* low-density a-InGaZnO4 (ρ = 4.75 g/cm³), H atom (neighbours Ga at 1.55 Å (which has 3 O); nearest O at 2.73 and 2.80 Å) at interstitial H (charge -1; as H on metal; nearest metals Ga at 1.6 Å, In at 2.9 Å, Zn at 2.9 Å, In at 3.1 Å and Zn at 3.1 Å): LAK on r²SCAN geometries (remark: such values missed their lab check, which had only other elements; a learned potential made the glass; the structure isn't a minimum in HSE06; usually not the lowest form at this charge; includes a lasting rearrangement of the glass) C_Q(²H) 0.083 MHz, η_Q 0.02